{"compound": "MgZnSe2", "space_group": "P-4m2", "system": "Ru on Mg's site, an ordered alloy", "method": "DD-RSH-CAM", "zero-phonon line (ZPL) for electron capture at q = +1 [eV]": 2.69, "reorganization energy for electron capture by the q = +1 defect [eV]": 0.29, "avg. phonon energy (e⁻ capture at q = +1) [meV]": 28, "lower bound on the Huang–Rhys factor S for electron capture in charge state +1": 10.5, "classical barrier for electron capture by multiphonon emission at a center of charge +1 [eV]": 5.01, "peak emission energy E_em for electron capture at charge +1 (if radiative) [eV]": 2.40}